## CrIn2F4 (#139)
r2SCAN+U results
unscreened plasma energy of free electrons: 2.17 eV
least unscreened plasma energy over polarisations: 1.91 eV
lowest plasmon: 1.09 eV
interband onset: 0.52 eV
width of clear window above plasmon: 0.00 eV
sunlight absorbed by an opaque piece: 84 %

## Mo4W2VNb2 (#12)
r²SCAN results
unscreened plasma energy of free electrons: 7.02 eV
least unscreened plasma energy over polarisations: 6.71 eV
lowest plasmon: 11.02 eV
plasmonic quality −ε1/ε2 at 633 nm: 0.12
sunlight absorbed by an opaque piece: 33 %
daylight through a 10 nm film: 16 %